Computed values

crystal	case	theory	remark	magnetic moment [Bohr magnetons per atom]
Fe6Co5Ni	(10-10) slab, approximately 10 Å thick, {211} in cubic notation, with ruthenium replacing the outermost iron	PBEsol	doubtful: the cells may differ in a second way, such as a distortion that only some of them made, so their differences needn't come from the stated change	1.9